Calculated properties

r²SCAN predicts that Ag2InGaS4 [I-4] has a crystal density of 4.76 g/cc, a ΔE vs. competing phases of 0 meV atom⁻¹ and an atomisation energy per atom of 3.44 eV atom⁻¹. r²SCAN predicts that LaAu₄Ge₂ [Cmmm] has a volume of 20 Å³/atom. revTPSS gives CrP₂ [C2/m] a net magnetic moment μ of 0.0 μ_B/atom. r2SCAN+rVV10 gives GeAs₄Se₄ [P3̄m1] an E_surf for the lowest-energy termination of the most easily formed face of 0.27 J/m2. In experiments on Ir3Si (I4/mcm), the density is 18.52 g/cm³ (SeTl type). r²SCAN predicts that Ir₃Si [I4/mcm] has a crystal density of 18.32 g/cc, a ΔE vs. competing phases of 28 meV atom⁻¹, an atomisation energy per atom of 6.88 eV atom⁻¹ and a DOS at the Fermi level of 0.60 per eV per atom. r²SCAN gives AlHf4N3 [P63/mmc] an elongation of the equilibrium crystal shape of 1.21, a flatness of the Wulff construction of 1, an area fraction of the dominant facet family in the Wulff shape of 50.8 %, a ⟨γ⟩_Wulff of 2.03 J/m2, an E_form (5 nm NP) of -1.320 eV atom⁻¹ and an equilibrium crystal shape (ECS) sphericity Ψ of 0.94. BEEF-vdW, on RPBE's structures gives ZrPd₅Si(001) [P4/mmm] (slab: large) a H adsorption energy (BEEF-vdW) of -0.31 eV, a S adsorption energy (BEEF-vdW) of -1.16 eV and a difference in adsorption energies ΔE_ads(H) − ΔE_ads(S) at the BEEF-vdW level of 0.85 eV. DFT-LDA gives Ti₃GaC₂ MAX phase a computed bandgap of 0.0 eV.